First-principles data

formula, symmetry, case, method, remark, formation enthalpy [eV per atom], observed
ZnMgBr4, -, 2D form, DFT (PBEsol), -, -1.30, -
InCuPtSn, F-43m, -, DFT (PBE), -, 0.10, -
Sn3BaO4, -, 2D form, SCAN, doubtful: it includes the strain energy of another functional's geometry, -1.62, -
Al2In5PAs6, Imm2, -, LAK, doubtful: it includes the strain energy of another functional's geometry, -0.46, -
HfTi3Si4, Pmn21, Pmn21 order with 40% unlike pairs, DFT (PBE), -, -0.77, -
Cd7S5Se2, I-4m2, -, PET-MAD-S 1.6+D3(BJ) (machine-learned potential), -, -0.82, -
cubic perovskite cesium magnesium fluoride, -, -, r2SCAN meta-GGA, -, -3.48, -
AgCoOS, R3m, -, DFT (PBE), -, -0.35, -
CuLuSbI, P3m1, -, PET-OMat-S+D3(BJ) (machine-learned potential), -, -0.33, -
2H-SiC, P63mc, -, SCAN, doubtful: it includes the strain energy of another functional's geometry, -0.33, "SiC (3C, F-43m): formation enthalpy = -62.7 kJ/mol (298 K)"
PbZn2P2, P-4m2, -, SCAN, doubtful: it includes the strain energy of another functional's geometry, 0.14, -
TaW4Mo3, Cmmm, -, SCAN, doubtful: it includes the strain energy of another functional's geometry, -0.04, -
ReWTaAsP2, Cm, -, DFT (PBE), doubtful: it includes the strain energy of another functional's geometry, -0.28, -
MoWGeSi3, Amm2, -, TPSS, doubtful: it includes the strain energy of another functional's geometry, -0.38, -
V2TiNbO8, Pm, -, RPBE, doubtful: it includes the strain energy of another functional's geometry, -2.40, -
GaScYN3, Imm2, -, DFT (PBEsol), -, -1.27, -